First-principles data

Q: What does DFT-r2SCAN give for Ti3OsGa5H [P-6] (no spin)?
A: The formation enthalpy is -0.3 eV/atom.

Q: What does DFT-r2SCAN give for AgAlTi2O6 [R-3]?
A: The formation enthalpy is -2.8 eV/atom.